Within r²SCAN, SrNiAs (I41md) is found to have a reflectance at 450 nm of 34 %, a reflectance at 550 nm of 44 %, a reflectance at 633 nm of 52 % and a reflectance at 650 nm of 53 %. Ni2Rh (Cmcm) was studied in r²SCAN, where its reflectance at 450 nm equals 70 %, its reflectance at 550 nm equals 70 %, its reflectance at 633 nm equals 70 % and its reflectance at 650 nm equals 70 %. Within r²SCAN, Sr2ScTeO6 (R-3) is found to have a reflectance at 450 nm of 15 %, a reflectance at 550 nm of 11 %, a reflectance at 633 nm of 9 % and a reflectance at 650 nm of 8 %. Within r²SCAN, hcp Au (P63/mmc) is found to have a reflectance at 450 nm of 51 %, a reflectance at 550 nm of 52 %, a reflectance at 633 nm of 82 % and a reflectance at 650 nm of 87 %. Within r²SCAN, NbCuGe (Pnma) is found to have a reflectance at 450 nm of 49 %, a reflectance at 550 nm of 51 %, a reflectance at 633 nm of 51 % and a reflectance at 650 nm of 51 %. Sc6PtGa5 (Cmmm) was studied in r²SCAN, where its reflectance at 450 nm equals 50 %, its reflectance at 550 nm equals 54 %, its reflectance at 633 nm equals 55 % and its reflectance at 650 nm equals 55 %. Within r²SCAN, SrMgIn6 (Amm2) is found to have a reflectance at 450 nm of 75 %, a reflectance at 550 nm of 74 %, a reflectance at 633 nm of 77 % and a reflectance at 650 nm of 77 %. BaLaPd10 (Pmmm) was studied in r²SCAN, where its reflectance at 450 nm equals 55 %, its reflectance at 550 nm equals 57 %, its reflectance at 633 nm equals 58 % and its reflectance at 650 nm equals 58 %. PtCu3Zn4 (Pmma) was studied in r²SCAN, where its reflectance at 450 nm equals 53 %, its reflectance at 550 nm equals 72 %, its reflectance at 633 nm equals 81 % and its reflectance at 650 nm equals 82 %. Within r2SCAN+rVV10, CaLa4S5 (I4/m) is found to have a reflectance at 450 nm of 15 %, a reflectance at 550 nm of 13 %, a reflectance at 633 nm of 48 % and a reflectance at 650 nm of 55 %. Within r²SCAN, Nb2Co3Zn (P63/mmc) is found to have a reflectance at 450 nm of 58 %, a reflectance at 550 nm of 62 %, a reflectance at 633 nm of 61 % and a reflectance at 650 nm of 60 %. Within r²SCAN, Sr2TaPt7P3 (I-4m2) is found to have a reflectance at 450 nm of 47 %, a reflectance at 550 nm of 47 %, a reflectance at 633 nm of 49 % and a reflectance at 650 nm of 50 %. La2FeAgN (P4/mmm) was studied in r²SCAN, where its reflectance at 450 nm equals 44 %, its reflectance at 550 nm equals 48 %, its reflectance at 633 nm equals 46 % and its reflectance at 650 nm equals 45 %. SrAgZn (C2/m) was studied in r²SCAN, where its reflectance at 450 nm equals 69 %, its reflectance at 550 nm equals 69 %, its reflectance at 633 nm equals 64 % and its reflectance at 650 nm equals 64 %. ZrPd7 (Fm-3m) was studied in r²SCAN, where its reflectance at 450 nm equals 49 %, its reflectance at 550 nm equals 62 %, its reflectance at 633 nm equals 58 % and its reflectance at 650 nm equals 59 %. Within r²SCAN, Yb7Co4InGe12 (P4/m) is found to have a reflectance at 450 nm of 48 %, a reflectance at 550 nm of 46 %, a reflectance at 633 nm of 45 % and a reflectance at 650 nm of 45 %. Within r²SCAN, ScPt5B (P4/mmm) is found to have a reflectance at 450 nm of 54 %, a reflectance at 550 nm of 54 %, a reflectance at 633 nm of 51 % and a reflectance at 650 nm of 50 %. SrNiIn2 (Cmcm) was studied in r²SCAN, where its reflectance at 450 nm equals 55 %, its reflectance at 550 nm equals 60 %, its reflectance at 633 nm equals 64 % and its reflectance at 650 nm equals 64 %. Within r²SCAN, Ag2Au2Bi (C2/m) is found to have a reflectance at 450 nm of 62 %, a reflectance at 550 nm of 68 %, a reflectance at 633 nm of 69 % and a reflectance at 650 nm of 69 %. Mg4Ag3In2 (C2/m) was studied in r²SCAN, where its reflectance at 450 nm equals 77 %, its reflectance at 550 nm equals 78 %, its reflectance at 633 nm equals 80 % and its reflectance at 650 nm equals 80 %. Within r²SCAN, Ca6In2ON (Fm-3m) is found to have a reflectance at 450 nm of 24 %, a reflectance at 550 nm of 23 %, a reflectance at 633 nm of 19 % and a reflectance at 650 nm of 17 %. Hf3Ga2Al4 (C2/m) was studied in r²SCAN, where its reflectance at 450 nm equals 52 %, its reflectance at 550 nm equals 54 %, its reflectance at 633 nm equals 53 % and its reflectance at 650 nm equals 54 %. Within r²SCAN, Sr2AuIn6 (P-3m1) is found to have a reflectance at 450 nm of 57 %, a reflectance at 550 nm of 64 %, a reflectance at 633 nm of 66 % and a reflectance at 650 nm of 67 %. La5CoGa2 (Pbam) was studied in r²SCAN, where its reflectance at 450 nm equals 60 %, its reflectance at 550 nm equals 57 %, its reflectance at 633 nm equals 55 % and its reflectance at 650 nm equals 56 %. Within r²SCAN, HfNiGa (P-62m) is found to have a reflectance at 450 nm of 53 %, a reflectance at 550 nm of 55 %, a reflectance at 633 nm of 53 % and a reflectance at 650 nm of 52 %. Within r2SCAN+rVV10, BaNi (P63/mmc) is found to have a reflectance at 450 nm of 44 %, a reflectance at 550 nm of 46 %, a reflectance at 633 nm of 43 % and a reflectance at 650 nm of 42 %. SrMgSn2 (P4/mmm) was studied in r²SCAN, where its reflectance at 450 nm equals 63 %, its reflectance at 550 nm equals 67 %, its reflectance at 633 nm equals 71 % and its reflectance at 650 nm equals 72 %. Y2RhPtAl4 (Amm2) was studied in r²SCAN, where its reflectance at 450 nm equals 48 %, its reflectance at 550 nm equals 54 %, its reflectance at 633 nm equals 57 % and its reflectance at 650 nm equals 58 %. Within r²SCAN, CoNi6Rh (P4/mmm) is found to have a reflectance at 450 nm of 69 %, a reflectance at 550 nm of 68 %, a reflectance at 633 nm of 70 % and a reflectance at 650 nm of 69 %. Within r²SCAN, NbMo3B4 (Amm2) is found to have a reflectance at 450 nm of 49 %, a reflectance at 550 nm of 52 %, a reflectance at 633 nm of 55 % and a reflectance at 650 nm of 56 %. Pd12Sn3Te (P4/mmm) was studied in r²SCAN, where its reflectance at 450 nm equals 63 %, its reflectance at 550 nm equals 66 %, its reflectance at 633 nm equals 65 % and its reflectance at 650 nm equals 64 %. LaRhIn2 (Cmcm) was studied in r²SCAN, where its reflectance at 450 nm equals 51 %, its reflectance at 550 nm equals 51 %, its reflectance at 633 nm equals 51 % and its reflectance at 650 nm equals 51 %.